We ran DSH on tetragonal NaBaAgSnS4 (I-4) and found that its calculated energy band gap is 2.8 eV.
When cubic MgO (Pm-3m) (under 12 GPa) is calculated with optB88-vdW, the calculated energy band gap is 2.7 eV. Experiment gives MgO (Fm-3m) at ambient pressure a band gap of 7.7 eV (approximate).
We ran B1WC on C14H18Br2N2Pd (P-1) and found that its calculated energy band gap is 3.6 eV.
We ran HSE06 hybrid DFT on tetragonal W3Pd2 (I4/mmm) (at the lattice parameters of Nb3Pd2) and found that its calculated energy band gap is 0.0 eV.
We ran HSEsol on tetragonal ordered Sr0.5Ca0.5Te2 (P4/nbm) (uniaxial [110] strain of +0.8%) and found that its calculated energy band gap is 0.7 eV.
When monoclinic RuFeP4 (P2/m) ((001)-plane biaxial strain: +2%, cell clamped out of plane) is calculated with B1WC, the calculated energy band gap is 1.2 eV.
We ran HSE12s on cubic NpS (Fm-3m) ((001)-plane biaxial strain: +2.4%, cell clamped out of plane) and found that its calculated energy band gap is 0.0 eV.
We ran PBE0 on hexagonal Li2Ba2SbBi (P-6m2) and found that its calculated energy band gap is 1.8 eV.
When trigonal SnGeTe3 (P-31m) is calculated with DFT-LDA, the calculated energy band gap is 0.0 eV.
We ran WC on monoclinic Sr2SnS3 (C2/c) and found that its calculated energy band gap is 2.0 eV.
When orthorhombic YSc2In2N5 (Immm) is calculated with LAK, the calculated energy band gap is 1.8 eV.
We ran HSE06 hybrid DFT on tetragonal Ti10Zn8AlGa (I4/mmm) and found that its calculated energy band gap is 0.0 eV.